{"formula": "tetragonal CrMoSc2", "sg": "No. 99", "xc": "r2SCAN", "normalized volume derivative of the magnetic moment, (V/M)(dM/dV)": 5.30, "bulk modulus of elasticity [GPa]": 76.2}
{"formula": "tetragonal Sn4Ir3NiLa2", "sg": "No. 115", "xc": "r2SCAN", "normalized volume derivative of the magnetic moment, (V/M)(dM/dV)": 3.07, "bulk modulus of elasticity [GPa]": 124}
{"formula": "rhombohedral Fe8NbY3", "sg": "No. 160", "xc": "r2SCAN", "normalized volume derivative of the magnetic moment, (V/M)(dM/dV)": 0.96, "bulk modulus of elasticity [GPa]": 112}
{"formula": "tetragonal Rh4Ni2Sc2B", "sg": "No. 139", "xc": "r2SCAN", "normalized volume derivative of the magnetic moment, (V/M)(dM/dV)": 1.30, "bulk modulus of elasticity [GPa]": 197}
{"formula": "trigonal TaPtBaO6", "sg": "No. 149", "xc": "r2SCAN", "normalized volume derivative of the magnetic moment, (V/M)(dM/dV)": 0.10, "bulk modulus of elasticity [GPa]": 87.8}
{"formula": "Mn3B", "sg": "I-4", "xc": "r2SCAN", "normalized volume derivative of the magnetic moment, (V/M)(dM/dV)": 2.08, "bulk modulus of elasticity [GPa]": 131}
{"formula": "orthorhombic Co2SbAs", "sg": "No. 59", "xc": "r2SCAN", "normalized volume derivative of the magnetic moment, (V/M)(dM/dV)": 9.84, "bulk modulus of elasticity [GPa]": 124}
{"formula": "ThCo5", "sg": "P6/mmm", "xc": "r2SCAN", "normalized volume derivative of the magnetic moment, (V/M)(dM/dV)": 0.85, "bulk modulus of elasticity [GPa]": 150}
{"formula": "cubic IrCo4Ti", "sg": "No. 216", "xc": "r2SCAN", "normalized volume derivative of the magnetic moment, (V/M)(dM/dV)": 0.84, "bulk modulus of elasticity [GPa]": 226}
{"formula": "FeCo3Al2", "sg": "P4/mmm", "xc": "r2SCAN", "normalized volume derivative of the magnetic moment, (V/M)(dM/dV)": 0.66, "bulk modulus of elasticity [GPa]": 188}
{"formula": "hexagonal ZrSc2O", "sg": "No. 194", "xc": "r2SCAN", "normalized volume derivative of the magnetic moment, (V/M)(dM/dV)": 0.93, "bulk modulus of elasticity [GPa]": 106}
{"formula": "rhombohedral Ni9Hf2Y", "sg": "No. 166", "xc": "r2SCAN", "normalized volume derivative of the magnetic moment, (V/M)(dM/dV)": 3.66, "bulk modulus of elasticity [GPa]": 182}
{"formula": "cubic RhRuMnSb", "sg": "No. 216", "xc": "r2SCAN", "normalized volume derivative of the magnetic moment, (V/M)(dM/dV)": 0.18, "bulk modulus of elasticity [GPa]": 199}
{"formula": "orthorhombic Al10Ru2Gd", "sg": "No. 63", "xc": "r2SCAN", "normalized volume derivative of the magnetic moment, (V/M)(dM/dV)": 0.11, "bulk modulus of elasticity [GPa]": 122}
{"formula": "rhombohedral Al3PtHf2", "sg": "No. 166", "xc": "r2SCAN", "normalized volume derivative of the magnetic moment, (V/M)(dM/dV)": 4.07, "bulk modulus of elasticity [GPa]": 154}
{"formula": "tetragonal Au4Sc4La5", "sg": "No. 87", "xc": "r2SCAN", "normalized volume derivative of the magnetic moment, (V/M)(dM/dV)": 3.92, "bulk modulus of elasticity [GPa]": 51.5}
{"formula": "Cu6CoGeS8", "sg": "F-43m", "xc": "r2SCAN", "normalized volume derivative of the magnetic moment, (V/M)(dM/dV)": 1.60, "bulk modulus of elasticity [GPa]": 86.8}
{"formula": "L10 FePd", "sg": "P4/mmm", "xc": "r2SCAN", "normalized volume derivative of the magnetic moment, (V/M)(dM/dV)": 0.30, "bulk modulus of elasticity [GPa]": 179}
{"formula": "orthorhombic Fe2Ge", "sg": "No. 62", "xc": "r2SCAN", "normalized volume derivative of the magnetic moment, (V/M)(dM/dV)": 0.98, "bulk modulus of elasticity [GPa]": 111}
{"formula": "orthorhombic MnCaB4", "sg": "No. 65", "xc": "r2SCAN", "normalized volume derivative of the magnetic moment, (V/M)(dM/dV)": 2.10, "bulk modulus of elasticity [GPa]": 165}
{"formula": "orthorhombic Al3Co4Mn", "sg": "No. 47", "xc": "r2SCAN", "normalized volume derivative of the magnetic moment, (V/M)(dM/dV)": 1.63, "bulk modulus of elasticity [GPa]": 170}
{"formula": "TiMnCo", "sg": "Imma", "xc": "r2SCAN", "normalized volume derivative of the magnetic moment, (V/M)(dM/dV)": 1.33, "bulk modulus of elasticity [GPa]": 128}
{"formula": "tetragonal CuNi9V2", "sg": "No. 123", "xc": "r2SCAN", "normalized volume derivative of the magnetic moment, (V/M)(dM/dV)": 4.84, "bulk modulus of elasticity [GPa]": 228}
{"formula": "tetragonal Ga2Rh4VMg", "sg": "No. 123", "xc": "r2SCAN", "normalized volume derivative of the magnetic moment, (V/M)(dM/dV)": 1.44, "bulk modulus of elasticity [GPa]": 194}